{"compound": "tetragonal Ac2SrO4", "space_group": "I-42d", "method": "r²SCAN", "E_f [eV atom⁻¹]": -3.35}